DFT results

Pt2SbN3 in P2_1, monoclinic, in the unit cell of Pt2AsN3
functional: DFT-PBEsol
calculated smallest direct gap: 0.414 eV

NpOSe in P4/nmm, tetragonal, under uniaxial strain of +0.8% in the [100] direction
functional: PBEsol+SOC
remark: doubtful
density of states within about 0.2 eV of the Fermi level: 1.497 states/eV per atom

W2CoNiAl4 in P4mm
functional: PET-OMat-S (machine-learned potential)
bulk modulus: 179 GPa

yttrium nickel germanide Y3Ni4Ge4 in Immm, orthorhombic
functional: MACE-MPA-0 (machine-learned potential)
lowest optical phonon at the zone centre (negative if imaginary): 62.18 cm⁻¹

magnesium niobium oxide Mg3Nb2O8 in C2/m, monoclinic, under uniaxial strain of -3% in the [100] direction
functional: DFT-PBEsol
onset of strong absorption (10 per μm): 4.822 eV
reflectance at 589 nm: 13.08 %
refractive index at 589 nm: 2.133
extinction coefficient at 589 nm: 0.000
refractive index at 193 nm: 2.227
extinction coefficient at 193 nm: 1.051

Zr2AuGa3 in R-3m
functional: DFT-r2SCAN
lattice constant a: 5.296 Å
lattice constant c: 12.91 Å
density: 9.349 g/cm³
mean distance to the nearest neighbour: 2.791 Å
shortest distance from Zr to its first shell of neighbours: 3.093 Å
longest distance from Zr to its first shell of neighbours: 3.252 Å

hafnium chromium silicide Hf2CrSi2 in C2/m, monoclinic
functional: PET-OMat-S (machine-learned potential)
bulk modulus: 152 GPa

barium zinc lead germanide Ba3Zn2Pb2Ge2 in Cm, monoclinic
functional: BEEF-vdW
density of states within about 0.2 eV of the Fermi level: 0.219 states/eV per atom